{"compound": "Al4Zr2C5", "space_group": "R-3m", "system": "Fe-on-Al substitution (site 2 of 2), site fraction 1/12", "method": "PET-OMat-S (machine-learned potential)", "substitution energy [eV]": 1.51}
{"compound": "HgIn4P4S", "space_group": "R3m", "system": "Ge substituting for In (site 2 of 4), 1 in 16", "method": "PET-OMAD-S (machine-learned potential)", "substitution energy [eV]": 0.47}